Simulation summary

Compound  Symmetry  Method  Result
V₂O₅  P4/n  r²SCAN+rVV10  pressure dependence of the mean index of refraction d⟨n⟩/dP 31.73 10⁻³ per GPa; max. stress optical coefficient (SOC) 16.85 per TPa; max. AOFM for longitudinal acoustic waves 56.8 10⁻¹⁵ s³/kg; max. Brillouin FOM (n⁷p²/ρv) 1689.4 10⁻⁹ m² s/kg
MgRbSb  P4/nmm  r²SCAN+rVV10  pressure dependence of the mean index of refraction d⟨n⟩/dP -1.93 10⁻³ per GPa; max. stress optical coefficient (SOC) 25.9 per TPa; max. AOFM for longitudinal acoustic waves 15.92 10⁻¹⁵ s³/kg; max. Brillouin FOM (n⁷p²/ρv) 69.7 10⁻⁹ m² s/kg
Ba₂PCl  R-3m  r²SCAN+rVV10  pressure dependence of the mean index of refraction d⟨n⟩/dP 33.94 10⁻³ per GPa; max. stress optical coefficient (SOC) 21.26 per TPa; max. AOFM for longitudinal acoustic waves 84.29 10⁻¹⁵ s³/kg; max. Brillouin FOM (n⁷p²/ρv) 1227 10⁻⁹ m² s/kg
InRbSi₂S₆  I4/mcm  r²SCAN+rVV10  pressure dependence of the mean index of refraction d⟨n⟩/dP 77.97 10⁻³ per GPa; max. stress optical coefficient (SOC) 65.6 per TPa; max. AOFM for longitudinal acoustic waves 149.18 10⁻¹⁵ s³/kg; max. Brillouin FOM (n⁷p²/ρv) 1471.6 10⁻⁹ m² s/kg
TlNaO  P2₁/m  r²SCAN+rVV10  pressure dependence of the mean index of refraction d⟨n⟩/dP 33.39 10⁻³ per GPa; max. stress optical coefficient (SOC) 87.3 per TPa; max. AOFM for longitudinal acoustic waves 80.04 10⁻¹⁵ s³/kg; max. Brillouin FOM (n⁷p²/ρv) 738.9 10⁻⁹ m² s/kg
RbGeI3  P212121  r²SCAN+rVV10  pressure dependence of the mean index of refraction d⟨n⟩/dP 191.82 10⁻³ per GPa; max. stress optical coefficient (SOC) 305.63 per TPa; max. Brillouin FOM (n⁷p²/ρv) 5032 10⁻⁹ m² s/kg
TeO2  P212121  r²SCAN+rVV10  pressure dependence of the mean index of refraction d⟨n⟩/dP 31.54 10⁻³ per GPa; max. stress optical coefficient (SOC) 26.56 per TPa; max. AOFM for longitudinal acoustic waves 95.23 10⁻¹⁵ s³/kg; max. Brillouin FOM (n⁷p²/ρv) 934 10⁻⁹ m² s/kg
ordered CsI₂.₅Br₀.₅  Cm  r²SCAN+rVV10  pressure dependence of the mean index of refraction d⟨n⟩/dP 52.58 10⁻³ per GPa; max. Brillouin FOM (n⁷p²/ρv) 4907 10⁻⁹ m² s/kg
PtK₂I₄  P4/mmm  r²SCAN  pressure dependence of the mean index of refraction d⟨n⟩/dP 75.96 10⁻³ per GPa; max. stress optical coefficient (SOC) 55.55 per TPa; max. AOFM for longitudinal acoustic waves 182.4 10⁻¹⁵ s³/kg
ordered CsBr₀.₅Cl₂.₅  Pmc2₁  r²SCAN+rVV10  pressure dependence of the mean index of refraction d⟨n⟩/dP 53.84 10⁻³ per GPa; max. AOFM for longitudinal acoustic waves 134.25 10⁻¹⁵ s³/kg; max. Brillouin FOM (n⁷p²/ρv) 1629.5 10⁻⁹ m² s/kg
KAsH₂  C2  r²SCAN+rVV10  pressure dependence of the mean index of refraction d⟨n⟩/dP 47.46 10⁻³ per GPa; max. stress optical coefficient (SOC) 40.81 per TPa; max. AOFM for longitudinal acoustic waves 105.87 10⁻¹⁵ s³/kg; max. Brillouin FOM (n⁷p²/ρv) 762 10⁻⁹ m² s/kg
Hg₅Ca₇O₆Br₁₂  Pm  r²SCAN+rVV10  pressure dependence of the mean index of refraction d⟨n⟩/dP 22.45 10⁻³ per GPa; max. stress optical coefficient (SOC) 30.9 per TPa; max. AOFM for longitudinal acoustic waves 30.55 10⁻¹⁵ s³/kg; max. Brillouin FOM (n⁷p²/ρv) 711.3 10⁻⁹ m² s/kg
ScAuS₂  R-3m  r²SCAN+rVV10  pressure dependence of the mean index of refraction d⟨n⟩/dP 22.63 10⁻³ per GPa; max. AOFM for longitudinal acoustic waves 38.36 10⁻¹⁵ s³/kg; max. Brillouin FOM (n⁷p²/ρv) 1276 10⁻⁹ m² s/kg
PbZnVO₅H  P2₁2₁2₁  r²SCAN+rVV10  pressure dependence of the mean index of refraction d⟨n⟩/dP 8.40 10⁻³ per GPa; max. stress optical coefficient (SOC) 8.87 per TPa; max. AOFM for longitudinal acoustic waves 11.72 10⁻¹⁵ s³/kg; max. Brillouin FOM (n⁷p²/ρv) 515 10⁻⁹ m² s/kg
CdOHF  Pmn2₁  r²SCAN  pressure dependence of the mean index of refraction d⟨n⟩/dP 1.36 10⁻³ per GPa; max. stress optical coefficient (SOC) 8.2 per TPa; max. AOFM for longitudinal acoustic waves 0.61 10⁻¹⁵ s³/kg
Rb2S3  Cmc21  r²SCAN+rVV10  pressure dependence of the mean index of refraction d⟨n⟩/dP 50.26 10⁻³ per GPa; max. stress optical coefficient (SOC) 28.37 per TPa; max. AOFM for longitudinal acoustic waves 72 10⁻¹⁵ s³/kg; max. Brillouin FOM (n⁷p²/ρv) 1280.1 10⁻⁹ m² s/kg
cubic CaCsBr₃  -  r²SCAN  pressure dependence of the mean index of refraction d⟨n⟩/dP 21.26 10⁻³ per GPa; max. stress optical coefficient (SOC) 3.09 per TPa; max. AOFM for longitudinal acoustic waves 9.20 10⁻¹⁵ s³/kg
cubic Na₂S  -  r²SCAN+rVV10  pressure dependence of the mean index of refraction d⟨n⟩/dP 0.32 10⁻³ per GPa; max. stress optical coefficient (SOC) 7.1 per TPa; max. AOFM for longitudinal acoustic waves 0.34 10⁻¹⁵ s³/kg; max. Brillouin FOM (n⁷p²/ρv) 13.6 10⁻⁹ m² s/kg
Ag₂Tl₂SiS₄  Ibam  r²SCAN  pressure dependence of the mean index of refraction d⟨n⟩/dP 43.98 10⁻³ per GPa; max. stress optical coefficient (SOC) 81.61 per TPa; max. AOFM for longitudinal acoustic waves 100.37 10⁻¹⁵ s³/kg; max. Brillouin FOM (n⁷p²/ρv) 1941.9 10⁻⁹ m² s/kg
K2Mo2O7  P21/c  r²SCAN+rVV10  pressure dependence of the mean index of refraction d⟨n⟩/dP 17.27 10⁻³ per GPa; max. stress optical coefficient (SOC) 24.9 per TPa; max. AOFM for longitudinal acoustic waves 47.51 10⁻¹⁵ s³/kg; max. Brillouin FOM (n⁷p²/ρv) 799.1 10⁻⁹ m² s/kg
Li3Au2I5  C2221  r²SCAN+rVV10  pressure dependence of the mean index of refraction d⟨n⟩/dP 72.68 10⁻³ per GPa; max. stress optical coefficient (SOC) 110.23 per TPa; max. AOFM for longitudinal acoustic waves 248.2 10⁻¹⁵ s³/kg; max. Brillouin FOM (n⁷p²/ρv) 1760.5 10⁻⁹ m² s/kg
SnAl₂S₄  I4  r²SCAN+rVV10  pressure dependence of the mean index of refraction d⟨n⟩/dP 63.45 10⁻³ per GPa; max. stress optical coefficient (SOC) 22.33 per TPa; max. AOFM for longitudinal acoustic waves 89.2 10⁻¹⁵ s³/kg
rhombohedral CsGeCl3  R3m  r²SCAN+rVV10  pressure dependence of the mean index of refraction d⟨n⟩/dP 138.99 10⁻³ per GPa; max. stress optical coefficient (SOC) 70.12 per TPa; max. AOFM for longitudinal acoustic waves 394.39 10⁻¹⁵ s³/kg; max. Brillouin FOM (n⁷p²/ρv) 6034 10⁻⁹ m² s/kg
RbBrF₄  I4/mcm  r²SCAN+rVV10  pressure dependence of the mean index of refraction d⟨n⟩/dP 17.46 10⁻³ per GPa; max. AOFM for longitudinal acoustic waves 25.43 10⁻¹⁵ s³/kg; max. Brillouin FOM (n⁷p²/ρv) 271.9 10⁻⁹ m² s/kg